First-principles data

At the LAK on r²SCAN geometries level, an O atom (bonded to 3 In at 2.03 to 2.09 Å) in amorphous InGaZnO4 of low density (5.53 g/cm³) (defect-free, quenched sample 8) (remark: such values missed their lab check; a learned potential made the glass) shows a quadrupole coupling C_Q of ¹⁷O of 4.09 MHz.